First-principles data

When the (0001) surface of Fe3CoGa in R-3m is calculated with r2SCAN+rVV10, the specific surface energy is 2.5 J m⁻².

When a (102)-oriented Ta₄GeB surface in P4/mcc, #124 is calculated with r2SCAN meta-GGA, the specific surface energy is 2.7 J m⁻².

We ran r2SCAN meta-GGA on the (11-21) surface of C40 CrSi2 in P6222 (no spin) and found that its specific surface energy is 2.2 J m⁻².

We ran r2SCAN meta-GGA on a (201̄)-oriented Sn₄Ag₃Se₈ surface in C2/m, #12 and found that its specific surface energy is 0.3 J m⁻².

When a (010)-oriented YCsF₄ surface in Cmcm, #63 is calculated with r2SCAN meta-GGA, the specific surface energy is 0.2 J m⁻².

We ran r2SCAN meta-GGA on a (120)-oriented CrAl₁₅Y₁₆O₄₈ surface in P1̄, #2 and found that its specific surface energy is 1.7 J m⁻².

We ran r2SCAN+rVV10 on a (101)-oriented SnAuZnCuS₄ surface in I4̄, #82 and found that its specific surface energy is 0.5 J m⁻².

We ran r2SCAN+rVV10 on a (0001)-oriented Sb₂Se₂S surface in R3̄m, #166 and found that its specific surface energy is 0.2 J m⁻².

We ran r2SCAN meta-GGA on a (001)-oriented Ti₈C₂N₃ surface in C2/m, #12 and found that its specific surface energy is 2.5 J m⁻².

When a (100)-oriented Al₃PSe₂S surface in Cm, #8 is calculated with r2SCAN+rVV10, the specific surface energy is 0.7 J m⁻².

We ran r2SCAN meta-GGA on a (011)-oriented AuLaS₂ surface in Pbcm, #57 and found that its specific surface energy is 0.6 J m⁻².

When a (210)-oriented AlAgSc₄Si₄ surface in P4/m, #83 is calculated with r2SCAN meta-GGA, the specific surface energy is 1.5 J m⁻².